zinc-blende silicon carbide, Co_C center, charge state +1, off-site Co (interstitial–vacancy-like), free-carrier scattering neglected, defect concentration 1×10²⁰ cm⁻³ by r2SCAN + T-matrix and Boltzmann transport (remark: this method missed its lab check on dopants that give free carriers; the defect's scattering is probably a little low; may not be converged in the phonon mesh) → lattice thermal conductivity at 300 K with defect scattering from force-constant changes only 202 W/m-K